Simulation summary

crystal; space group; case; method; result
PdNb2Te4Se2; Cm; -; rev-vdW-DF2; density of states within about 0.4 eV of the Fermi energy 0.287 states/eV per atom
ScZnIn; P31m; Ag substitutional on Zn (next to 3 In and 6 Sc), substitution level 1/9; r2SCAN+SOC; density of states within about 0.4 eV of the Fermi energy 0.590 states/eV per atom
hexagonal ditantalum nitride; P-31m; F substitutional on N (site 1 of 2), substitution level 1/9; HSE; density of states within about 0.4 eV of the Fermi energy 0.320 states/eV per atom
MnIr8; I4/mmm; -; mBEEF; "density of states within about 0.4 eV of the Fermi energy 0.870 states/eV per atom; spin polarization near the Fermi level 3.59 %; largest local magnetic moment (spin contribution) 3.110 Bohr magnetons"
BaSrRhGe; R3m; -; HSE; density of states within about 0.4 eV of the Fermi energy 0.774 states/eV per atom
RhCo5Pt2; I4/mmm; neutral Rh-on-Co antisite defect (next to 6 Co, 4 Pt and 2 Rh), 32-atom host supercell; r²SCAN; "density of states within about 0.4 eV of the Fermi energy 0.876 states/eV per atom; spin polarization near the Fermi level -64.04 %; net magnetic moment of the simulation cell (spin only) 46.9 Bohr magnetons; largest local magnetic moment (spin contribution) 2.184 Bohr magnetons"
Sr3Pd4Sb4; Immm; neutral native Sr interstitial, 33-atom host supercell; GGA-PBEsol; density of states within about 0.4 eV of the Fermi energy 0.445 states/eV per atom
SnSi5; P3m1; B substituting for Si (site 1 of 10), 1 in 30; r²SCAN; density of states within about 0.4 eV of the Fermi energy 0.064 states/eV per atom
Cu3Zn; P63/mmc; Au substitutional on Zn, substitution level 1/6; BEEF-vdW; density of states within about 0.4 eV of the Fermi energy 0.262 states/eV per atom
NiAg2Al4; I4mm; neutral Al monovacancy (next to 4 Ni), 35-atom host supercell; r²SCAN; density of states within about 0.4 eV of the Fermi energy 0.380 states/eV per atom
Hf2Cu2Ga; P4/mbm; neutral Cu monovacancy, 30-atom host supercell; BEEF-vdW; density of states within about 0.4 eV of the Fermi energy 0.687 states/eV per atom
NbWMo2Se8; Imm2; -; HLE17; density of states within about 0.4 eV of the Fermi energy 0.306 states/eV per atom